Calculated properties

We ran HSE06 on KLaTa2O7 in Amm2 and found that its calculated minimum direct band gap is 4.10 eV.
We ran r2SCAN on CsCl-type LiAg in Pm-3m and found that its formation enthalpy is -0.16 eV per atom.
When rhombohedral bismuth telluride is calculated with r2SCAN+rVV10, the lattice thermal conductivity κa at 300 K from r2SCAN BTE calculations is 2.20 W/mK, the lattice thermal conductivity along the b axis at 300 K (BTE, r2SCAN) is 2.20 W/mK, the c-axis phonon thermal conductivity κph at T = 300 K (Boltzmann transport equation, r²SCAN meta-GGA) is 0.74 W/mK, the phonon mean free path at 50% cumulative lattice thermal conductivity at 300 K (BTE, r2SCAN) is 23.4 nm, the mean κ_lat at 300 K with no phonon–isotope scattering (r2SCAN phonon BTE) is 1.73 W/mK and the four-phonon scattering rate of heat-carrying phonons normalized to their total rate at 300 K (Boltzmann equation, r2SCAN functional) is 9.0 %. Measurements on Bi2Te3 (R-3m) find a thermal conductivity of 1.5 W/(m K) (in the basal plane, 300 K, lattice part) and a thermal conductivity of 0.7 W/(m K) (rhombohedral, along c, approximate value).
When the LaPd3H6 (0001) surface in R3 is calculated with r2SCAN+rVV10, the surface formation energy is 0.92 J/m^2.
When Ni5GaS in P4/mmm is calculated with r2SCAN, the electrical resistivity at 300 K is 32.3 uOhm cm.
When TiSnO4 in I41md is calculated with r2SCAN, the net magnetization is 0.00 μB/atom.
When CuGaSiSe4 in I-4 is calculated with perturbation theory (r2SCAN), the electronic relative permittivity εel provided to AMSET is 7.5.
When Sb4Te3Se3 in R3m is calculated with r2SCAN+D4, the shear modulus is 19 GPa and the Young's modulus E is 47 GPa.
When TbHBr2 in P63/mmc is calculated with PBEsol, with HSE06's band energies, the μ(m*_DOS/m0)^(3/2) for electrons is 67 cm²/Vs and the electron mobility μe in the [001] direction is 13 cm²/Vs.
We ran r2SCAN+U on Cu2Mg3O2(AsO4)2 in P-1 and found that its density ρ is 4.09 g/cm3.
We ran r2SCAN+rVV10 on CaSnAs in P4/nmm and found that its formation enthalpy is -0.88 eV per atom.
When Bi3GeSe6 in R3 is calculated with rev-vdW-DF2, the density ρ is 6.64 g/cm3, the energy above the convex hull of competing phases is 119 meV atom⁻¹ and the N(EF) is 0.48 per eV per atom.
When InTi3N2 in P63/mmc (double counting: following, bands: r2scan, kelvin: 600, wavelength: 5000) is calculated with r2SCAN+DMFT at 600 K with no U on the anions, the Eg from paramagnetic DMFT optics is 0.0 eV, the R(5000 nm) from DMFT is 83 %, the absorption coefficient at a wavelength of 5000 nm from dynamical mean-field theory is 24.7 per μm, the DMFT optical spectral weight below 0.5 eV relative to band theory is 100 %, the DMFT solar absorptance of a flat surface is 40.5 % and the light transmittance τv (metal film, thickness 10 nm, DMFT) is 26 %.
When Ti3AlN in Cmcm is calculated with r2SCAN, the bulk modulus B0 is 156 GPa.
When Cu2InAlSe4 in I-4 is calculated with HSE06, the calculated minimum direct band gap is 1.48 eV and the calculated SOC-corrected band gap is 1.40 eV.
When Ag2InAlO4 in P-3m1 is calculated with r2SCAN, the calculated bandgap energy is 1.13 eV.
When Hg2ZnS3 in Cmc21 is calculated with AMSET (on r2SCAN's bands), the electron drift mobility in the photodiode is 475.6 cm²/Vs and the hole mobility in the photodiode is 15.3 cm²/Vs.
We ran r2SCAN on the Cs2Rb4O (105) surface in I4/mmm and found that its E_vac − EF is 1.93 eV.
When the InAsTe3 (102) surface in P21/m is calculated with r2SCAN, the surface formation energy is 0.04 J/m^2.
We ran PBEsol, with HSE06's band energies on KZnP in P63/mmc and found that its μ(m*_DOS/m0)^(3/2) for electrons is 38 cm²/Vs, its electron mobility along the c axis of a tetragonal, trigonal or hexagonal crystal is 250 cm²/Vs and its conduction-band valley factor is 0.90.
We ran isotropic Eliashberg theory in r2SCAN on AlTi3N4 in Pm-3m and found that its superconducting critical temperature Tc (isotropic Migdal–Eliashberg, r2SCAN, with any spin–orbit coupling correction) is 9.7 K.
We ran HSE06 on Ti3GeO8 in P2/m (remark: without LO-TO splitting) and found that its highest optical phonon frequency at Γ is 841 1/cm.
When Bi6MoO12 in P21 is calculated with r2SCANh (remark: without LO-TO splitting), the highest optical phonon frequency at Γ is 923 1/cm.
When CsYCdSe3 in Cmcm (temperature: 300) is calculated with Boltzmann equation in the hybrid HSE06, the mean phonon thermal conductivity at 300 K from Boltzmann transport with the HSE06 hybrid functional is 0.88 W/mK, the lattice contribution to the thermal conductivity at 300 K, minimized over direction (Boltzmann equation, HSE06 hybrid functional) is 0.32 W/mK, the highest-to-lowest directional ratio of lattice thermal conductivity κl at 300 K obtained by solving the BTE with HSE06 is 4.51, the average fractional linewidth Γ/ω at T = 300 K from the HSE06 phonon BTE is 3.77 % and the relative weight of the Wigner coherence term in κ_lat at 300 K (BTE with the HSE06 hybrid functional) is 11.04 %.